First-principles data

r2SCAN with HSE06 band edges predicts that substitutional Ni on the In site in ordered In0.5Al0.5P in P-4m2 (remark: a charge may not be stable; a further charge may be stable; this method missed its lab check) has a highest stable defect charge state of 1 e. PBEsol on HSE06 geometries gives substitutional vanadium on the Si site in beta-silicon nitride (charge -2, spin 3/2, about Cs symmetry, nucleus: Si with 4 N at 1.63 to 1.76 Å, 2.95 Å from the atom with the most spin, mean of 2 alike) (remark: the isotropic part lacks core polarization) a Si-29 contact hyperfine constant of -11.9 MHz and an anisotropic ²⁹Si hyperfine constant b (A∥ = a + 2b) of 0.78 MHz. PBE0-D3(BJ)/SMD//B3LYP-D4 with 12 explicit outer waters predicts that [Ce(H2PO4)2(H2O)6]⁺(aq) ⇌ [Ce(HPO4)(H2PO4)(H2O)4](aq) + 2 H2O + H⁺(aq) (ligand, in any protonation state: phosphate) (remark: the same calculation in ωB97M-V/SMD missed its lab check; the method's mean absolute error on like measurements is 2.2 log units) has a pKa value at 25 °C of 7.1. HSE06 on r2SCAN+rVV10 geometries predicts that nonpolar orthorhombic Pbcn HfO2 co-doped with 12.5 cat.% Al and 6.25 cat.% Si and charge-compensated by vacancies on 3.12% of the oxygen sites (σ = 0, single SQS configuration, Hf26Al4Si2O62) (remark: not checked against measurements) has a ΔE vs. Pca2_1 of -56.6 meV per formula unit. PBEsol predicts that an ordered alloy formed by replacing 1 out of every 8 Ge atoms with Sn in germanium (Ge) in Fd-3m (charge-neutral Ge7Sn cell with P-43m symmetry, sheared on the (111) plane in the [11-2] direction, remaining stresses relaxed to zero) (remark: not checked against measurements; earlier instabilities weren't tested) has an ideal shear strength τ_max (first peak of true stress vs. strain) of 3.91 GPa, an engineering shear strain at peak shear stress of 21 % and a relative change in theoretical shear strength compared with the undoped material of -17.6 %. r2SCAN predicts that manganese-doped wurtzite ZnO (16.7% of cation sites) (σ = 0, single SQS configuration, Zn40Mn8O48) (remark: not checked against measurements) has an a lattice parameter of 3.258 Å and a lattice constant c of 5.242 Å. r2SCAN on HSE06 geometries predicts that S on O's site next to interstitial Cu in monoclinic HfO2 in P21/c (charge +2, spin 1/2, on the O site with 3 Hf at a mean 2.08 Å, about C1 symmetry, nucleus: S with 1 Cu at 2.25 Å and 3 Hf at 2.40 to 2.49 Å, part of the defect, 2.25 Å from the atom with the most spin) (remark: the isotropic part lacks core polarization) has an isotropic component of the sulfur-33 hyperfine interaction of 12.5 MHz and a b(³³S) [A∥ = a + 2b] of 17.6 MHz. HSE06 predicts that Cd on Sb's site in orthorhombic Sb2Se3 in Pnma (on the 4c site with 6 Se neighbours at a mean 2.95 Å) has a Cd–Se nearest-neighbour bond length for charge +1 of 2.66 Å, a Δr(Cd) from the lattice site, q = +1 of 0.80 Å, a Cd–Se nearest-neighbour bond length for charge -1 of 2.67 Å and a Δr(Cd) from the lattice site, q = -1 of 0.62 Å. optB88-vdW//rev-vdW-DF2 predicts that the reaction TiCp2* → Ti(Cp)* + (Cp)* on Si/Ti-terminated C54-TiSi2(131) (axes a < b < c) (remark: this method puts whole depositions too far uphill; an adsorbate's ring lies on the surface, and has nearly left its metal) has a reaction energy for separately adsorbed reactants and products of -0.17 eV. r2SCAN gives an In atom (bonded to 5 O; 3.83 Å from the defect) at interstitial H (charge +1; as a hydroxyl; nearest metals Zn at 2.4 Å, Zn at 2.5 Å, Zn at 2.5 Å, In at 2.6 Å and In at 2.7 Å) in amorphous In-Ga-Zn-O (In:Ga:Zn = 5:1:3) (remark: not checked against measurements; a learned potential made the glass; the structure isn't a minimum in HSE06; includes a lasting rearrangement of the glass; without the cell's charged background, about 0.2 eV higher per unit of positive charge; with the core hole its sign may differ) an initial-state In 1s core-level shift (CLS) from the mean In binding energy in the defect-free film of 0.17 eV and an initial-state indium 1s core-electron binding energy minus that of the same atom without the defect of 0.00 eV. PBE0-D3(BJ)//ωB97X-D3(BJ) gives electron-impact dissociative attachment of VCl3(NiPr2) gas forming VCl2(NiPr2) and Cl⁻ (remark: not checked against measurements) a 0 K thermochemical limit for the reaction of -0.24 eV. PW6B95-D3(BJ)//ωB97X-D3(BJ) gives SnCl2 + HBr → SnBrCl + HCl (gas-phase protonolysis) a ΔrH(298 K) of -12.5 kJ mol⁻¹. HSE06 ΔSCF on r2SCAN+rVV10 geometries predicts that a C atom (in C6H18N3O3Zr; bonded to 3 H and N; one of 5 alike) of the adsorbed product of the step O-Zr(NMe2)3* + O3 → O-Zr(NMe2)2(NMeCH2-OOOH)* (earlier: Zr(NMe2)4 binds at O-H and loses NMe2 as HNMe2) on monoclinic ZrO2(-111) hydroxylated to 4.5 bridged OH groups/nm² (surface coverage 0.75 nm⁻²) (remark: not checked against measurements; the product may have lower forms) has a shift in C 1s binding energy from C bonded to 3 H and N in gas-phase Zr(NMe2)4 (mean over 8 atoms) of -0.43 eV. r2SCAN predicts that a Ga atom (bonded to 4 O at 1.83 to 1.88 Å) (the highest in coupling of 5 such) in amorphous In-Ga-Zn-O (In:Ga:Zn = 2:3:1) (defect-free, melt-quenched sample 3) (remark: such values missed their lab check; a learned potential made the glass) has a ⁷¹Ga C_Q of 17.4 MHz and an asymmetry parameter η of the electric field gradient tensor of 0.59. ωB97X-D3(BJ) gives In(CH3)I2 + HI → InI3 + CH4 (gas-phase protonolysis) a distance between the In and C atoms of the reacting bond in the first reactant of 2.12 Å, an In–C Mayer bond order in the first reactant (reacting bond) of 1.07, a Hirshfeld charge q_In in reactant 1 of 0.49 e, a d(H–I) of the reacting bond in the second reactant of 1.61 Å and a second-reactant Mayer bond order for the H–I bond that undergoes reaction of 0.99. r2SCAN predicts that an O vacancy with added H near the interface of amorphous Hf0.5Zr0.5O2 on amorphous SiO2 (1.2 Å into the amorphous Hf0.5Zr0.5O2 from interface 1) (remark: one site in one model; a nearby site is lower; a lower state of another sort isn't counted; a lower structure may be missing; the passivant doesn't stay bonded at the defect; includes a wider rearrangement of the stack; not checked against measurements) has a H binding energy relative to interstitial H 4.5 Å into a-Hf0.5Zr0.5O2, positive if bound, EF at the VBM of a-Hf0.5Zr0.5O2 of 0.05 eV and an Eb(H) referenced to H interstitial 4.5 Å inside a-Hf0.5Zr0.5O2, bound > 0, EF = midgap of a-Hf0.5Zr0.5O2 of 0.05 eV. RPBE//r2SCAN+rVV10 predicts that the reaction Ga(CH3)3(g) → Ga(CH3)2* + CH3* (dissociative adsorption) at two top atoms that face each other across a trough (bare Si and bare Si) on H/Si(110) surface, H-covered everywhere but the reaction site (A = 1.25 nm² per surface cell) (remark: not checked against measurements) has an adsorption energy of the reactant before it reacts (negative values mean binding) of 0.24 eV and a reaction energy ΔE, separated reactants → product of -1.88 eV. PBEsol predicts that perovskite BaZrO3 with 1 Ca substituting for Zr and 1 O vacancy per 8 formula units (most stable of the arrangements considered, mechanically free, symmetry Pm) (remark: not checked against measurements) has a lowest zone-center optical phonon frequency of the 39-atom cell without LO-TO splitting of 40 cm^-1 and an ω_max(Γ) (optical modes, 39-atom cell, no LO-TO splitting) of 794 cm^-1. DD-RSH-CAM gives substitutional Cd on the Li site in LiNbO3-type lithium tantalate (remark: not converged with the cell's size; this method missed its lab check on levels) a ZPL (h⁺ capture at q = 0) of 6.23 eV, a Franck–Condon shift for hole capture at charge 0 of 0.82 eV, an average phonon energy for hole capture in charge state 0 of 93 meV, a Huang–Rhys factor (lower bound) for hole capture in the 0 charge state of 8.8, a classical NMP hole-capture barrier (initial charge state 0) of 8.98 eV and a peak photon energy emitted if hole capture by the 0 charge state is radiative of 5.41 eV. LDA gives a 6-layer stack of BN in Ab Ca Ab Bc Ca Ab stacking (stacking order: bottom → top, anions: uppercase) (remark: not checked against measurements; the LDA lacks long-range dispersion) an interlayer binding energy Eb per interface of 10.28 meV/Å². r2SCAN predicts that Ca on Al's site next to interstitial H in wurtzite AlN in P63mc (charge 0, Cs symmetry, local vibrational mode: the 3rd highest of 3, a bend or wag of H across its bond to N) has a mode frequency (harmonic) of 1005 cm^-1. r2SCAN predicts that Bi diffusing by the vacancy mechanism in tantalum disilicide (TaSi2) in P6222 (on the Si sublattice, in a pair with one Si vacancy) (remark: not checked against measurements) has an Eb(solute–vacancy), with Eb > 0 for attraction of 1.00 eV. rev-vdW-DF2 predicts that WOF4* dissociation into WOF3* and F* on the Si-terminated (112) surface of tetragonal WSi2 with 7.2 preadsorbed H atoms per nm² (in-plane cell area 1.24 nm²) (remark: this method missed its lab check on clean surfaces' barriers; the barrier may be too high, as the path starts above the reactants' lowest state; the layer rearranges into a higher form than its reference, and a lower one may exist; any barrier to entering the layer is left out) has a transition-state energy referenced to the vapour-phase reactant of 0.17 eV. PBEsol (partly with r2SCAN force constants) + T-matrix and Boltzmann transport predicts that F on P's site in zinc-blende BP in F-43m (charge -1, 1 unpaired electron, F relaxed off the site, no free-carrier scattering, 1e20 defects/cm³) (remark: the same calculation in r2SCAN missed its lab check on dopants that give free carriers; leaves out scattering by the defect's spin or reorientation; from a small supercell, whose images affect the defect strongly) has a mean defect scattering rate of 1.5 THz phonons of 0.33 ns⁻¹, a mean defect scattering rate of 2 THz phonons of 1.1 ns⁻¹, a mean defect scattering rate of 3 THz phonons of 8.6 ns⁻¹, a mean defect scattering rate of 4 THz phonons of 160 ns⁻¹, a mean defect scattering rate of 6 THz phonons of 140 ns⁻¹ and a mean defect scattering rate of 8 THz phonons of 140 ns⁻¹.